Calculated properties

When an O atom (bonded to 2 In and 1 Ga; to 2 In, 1 Ga and 1 Zn without the defect; 3.37 Å from the defect) at interstitial H (charge -1; as H on metal; nearest metals In at 1.8 Å, In at 2.2 Å, Ga at 2.7 Å, Zn at 2.8 Å and Ga at 2.9 Å) in amorphous In-Ga-Zn-O (In:Ga:Zn = 2:1:2) is calculated with r²SCAN (remark: such values missed their lab check; a learned potential made the glass; usually not the lowest form at this charge), the quadrupole coupling C_Q of ¹⁷O is 2.58 MHz and the field-gradient asymmetry η is 0.46. When the C54 TiSi2(001)/bcc Ta(110) coincidence interface with B at a substitutional Si site (1.18 nm²/solute atom, surface cells 6:15, twist θ = 10.7°, ε(Ta) = 1.6% and 0.2%, a < b < c) is calculated with r²SCAN (remark: not checked against measurements; an idealized interface, with no sites tried inside the Ta; may depend strongly on the coverage; the conductor would break within itself first), the free-surface segregation energy from a substitutional site in bulk TiSi2 (negative if bound) (solute on the Ta fracture surface) is -1.56 eV. When the reaction Si-O + H2S → Si-SH + H-O of one molecule with one Si-O bond in fluorinated silica glass (SiOF) at 7 at.% F (simulated as Si36F8O68) (at one 1.59 Å bond picked as typical, with the attacked Si bonded to 1 F and 3 O, and the leaving O to 2 Si at an angle of 153° to the bond) is calculated with r²SCAN+rVV10 (remark: this method missed its lab check on reaction energies; the glass is a bond-switching model; the attacked bond doesn't fully break), the reaction energy (from the free gas and the empty glass, negative if favourable) is 1.31 eV. We ran HSE on the Ti_Al–Ge_Al pair in wurtzite AlN (ground-state configuration in each charge state) (remark: not checked against measurements) and found that its relaxation volume (charge +1, Fermi level at the valence band top) is 5.2 Å³, its relaxation volume (charge +1, Fermi level at the conduction band bottom) is 12.2 Å³, its slope of the formation energy with tensile biaxial strain in the (001) plane (charge +1, Fermi level at the valence band top) is -38 meV/%, its slope of the formation energy with tensile strain under uniaxial stress along [100] (charge +1, Fermi level at the valence band top, minimum over orientations) is -26 meV/% and its slope of the formation energy with tensile strain under uniaxial stress along [100] (charge +1, Fermi level at the valence band top, maximum over orientations) is -8 meV/%.